Calculated properties

[r2SCAN+rVV10] MFM capacitor at V = 0 (film: Pca21 ZrO2 (001), both electrodes: TiN (111) with Ti termination), 8 cation planes thick, rock-salt TiN strained to fit the film, abrupt single-domain model, polarization counted from cubic fluorite, with 1/2 F added for each outermost cation at its top interface, polarized away from the top interface, at the interface that the polarization points away from (remark: not checked against measurements): N_contacts/A for F(film)–Ti(electrode) = 7.5 per nm², shortest distance from a film fluorine atom to an electrode titanium atom = 2.02 Å, average F(film)–Ti(electrode) bond length = 2.25 Å, N_contacts/A for O(film)–Ti(electrode) = 22.5 per nm², shortest distance from a film oxygen atom to an electrode titanium atom = 2.07 Å, average O(film)–Ti(electrode) bond length = 2.16 Å